| compound | case | method | remark | result |
|---|---|---|---|---|
| amorphous SiO2 with 1.4 free OH per nm² | etch step (*O)3SiF + HF(g) + NH3(g) → (*O)2SiF2 + *OH + NH3(g) (HF breaking the Si-O back bond, with NH3 as the proton's relay), at the Si that starts bonded to F at 1.58, O at 1.62, O at 1.64 and O at 1.66 Å, whose 1.66 Å bond breaks, 1.45 nm² cell | HSE06-D3(BJ)//r2SCAN+rVV10 with a ωB97M-V cluster correction | not checked against measurements; one patch of a glass that a learned potential made; one site of one small amorphous model; the surface is metastable, as it has a lower form | co-adsorption energy of the two reactant molecules (negative if bound) -1.18 eV; energy change on forming the adsorbed products from the separated reactants -2.43 eV |
| OH/Si(111) at 1 ML coverage (one OH on every topmost Si) | etch step (*Si)3Si(OH) + HF(g) + HF(g) → (*Si)2SiF(OH) + *SiH + HF(g) (HF breaking the Si-Si back bond, with a second HF as the proton's relay), lateral cell size: 1.15 nm² | r2SCAN+rVV10 | not checked against measurements | co-adsorption energy of the two reactant molecules (negative if bound) -1.69 eV; net energy change from isolated reactants to isolated products -0.66 eV; reaction energy E_rxn (separated reactants to separated products, best of the sites sampled) -0.85 eV; energy change on forming the adsorbed products from the separated reactants -1.15 eV |
| β-Si3N4(0001) (NH2: 6.0 nm⁻², NH: 6.0 nm⁻²) | etch step (*N)2(*NH)Si(CF3) + HF(g) + H2O(g) → (*N)2SiF(CF3) + *NH2 + H2O(g) (HF breaking the Si-N back bond (to *NH), with H2O as the proton's relay), lateral cell size: 1.50 nm² | rev-vdW-DF2//r2SCAN+rVV10 | not checked against measurements; a proton is already shared or passed in the adsorbed state | co-adsorption energy of the two reactant molecules (negative if bound) -1.40 eV |
| Ge(111), with one H on each top Ge atom | etch step (*Ge)GeHF2 + HF(g) + H2O(g) → *GeH + GeHF3(g) + H2O(g) (HF breaking the last Ge-Ge back bond, with H2O as the proton's relay), 1.25 nm² cell | RPBE//r2SCAN+rVV10 | not checked against measurements | co-adsorption energy of the two reactant molecules (negative if bound) -0.23 eV; net energy change from isolated reactants to isolated products -0.14 eV; energy change on forming the adsorbed products from the separated reactants 0.14 eV; ΔE_des for removal of both gas-phase products -0.28 eV |
| hydrogen-terminated 4H-SiC(000-1) with one C-H bond per top-layer C atom | etch step (*Si)3CH + HF(g) + H2O(g) → (*Si)3CF + H2(g) + H2O(g) (HF replacing H, with H2O as the proton's relay), lateral cell size: 0.98 nm² | HSE06-D3(BJ)//r2SCAN+rVV10 | not checked against measurements; on the hexagonally stacked one of this polytype's two terraces | co-adsorption energy of the two reactant molecules (negative if bound) -0.70 eV; net energy change from isolated reactants to isolated products 1.56 eV |
| surface-fluorinated bixbyite-type In2O3(111) with 3.4 F atoms/nm² in bridging positions | etch step *InF2 + *O + HF(g) + H2O(g) → *InF2-F + *O-H + H2O(g) (HF splitting its H-F bond over InF2 and O, with H2O as the proton's relay), lateral cell size: 1.78 nm² | rev-vdW-DF2//r2SCAN+rVV10 | not checked against measurements | co-adsorption energy of the two reactant molecules (negative if bound) -1.45 eV; net energy change from isolated reactants to isolated products -0.85 eV; energy change on forming the adsorbed products from the separated reactants -1.43 eV; desorption energy of the gas-phase product 0.58 eV |
| fluorinated TiO2 anatase (101), 5.2 terminal and 5.2 bridging F atoms per nm² | etch step *TiF + *O + HF(g) + H2O(g) → *TiF-F + *O-H + H2O(g), where F is shared with Ti (HF splitting its H-F bond over TiF and O, with H2O as the proton's relay), at a site with one Ti that starts bonded to O at 1.86, O at 1.93, O at 1.93, O at 1.96, O at 2.00 and F at 1.98 Å, 1.16 nm² cell | HSE06-D3(BJ)//r2SCAN+rVV10 | not checked against measurements | co-adsorption energy of the two reactant molecules (negative if bound) -0.68 eV; net energy change from isolated reactants to isolated products 0.69 eV |
| H-terminated Si0.5Ge0.5(100)-(2×1) with one H per dimer atom | etch step (*Ge)(*Si)Ge(OH)2 + H2O(g) + H2O(g) → (*Ge)Ge(OH)3 + *SiH + H2O(g) (H2O breaking the Ge-Si back bond, with a second H2O as the proton's relay; once the site has reacted with 1 H2O), at the Ge (initially O 1.79/1.80 Å, Si 2.40 Å, Ge 2.44 Å) where the 2.40 Å bond breaks, 1.22 nm² cell area | HSE06-D3(BJ)//r2SCAN+rVV10 with a ωB97M-V cluster correction | not checked against measurements; one random arrangement of the alloy | co-adsorption energy of the two reactant molecules (negative if bound) -0.94 eV; net energy change from isolated reactants to isolated products -0.03 eV; energy change on forming the adsorbed products from the separated reactants -0.25 eV; desorption energy of the gas-phase product 0.22 eV |
| GaAs(110):OH,H (one OH per top Ga, one H per top As) | etch step *Ga + *AsH + HCl(g) + H2O(g) → *Ga-Cl + *AsH-H + H2O(g) (HCl splitting its H-Cl bond over Ga and AsH, with H2O as the proton's relay), in-plane supercell area: 1.35 nm2 | r2SCAN+rVV10 | not checked against measurements; the surface is metastable, as it has a lower form | co-adsorption energy of both molecules before reaction (negative if bound) -1.18 eV; energy of reaction between the separated reactants and the separated products -0.19 eV |
| fluorine-terminated α-phase Al2O3(0001), terminal F 5.1 nm⁻², bridging F 5.1 nm⁻² | etch step *AlF2 + *O + HF(g) + HF(g) → *AlF2-F + *O-H + HF(g) (HF splitting its H-F bond over AlF2 and O, with a second HF as the proton's relay), lateral cell size: 1.37 nm² | RPBE//r2SCAN+rVV10 | not checked against measurements | co-adsorption energy of the two reactant molecules (negative if bound) -0.69 eV; reaction energy E_rxn (separated reactants to separated products, best of the sites sampled) -0.28 eV |
| amorphous Si2N2O with 1.7 NH2, 3.4 OH and 3.4 NH per nm² | etch step (*NH)2(*O)Si(OH) + HF(g) + HF(g) → (*NH)2(*O)SiF + HF(g) + H2O(g) (HF replacing OH, with a second HF as the proton's relay), at the Si that starts bonded to O at 1.62, O at 1.66, N at 1.70 and N at 1.73 Å, whose 1.62 Å bond breaks, 1.18 nm² cell | RPBE//r2SCAN+rVV10 | not checked against measurements; one patch of a glass that a learned potential made; one site of one small amorphous model; the surface is metastable, as it has a lower form | co-adsorption energy of the two reactant molecules (negative if bound) -0.98 eV |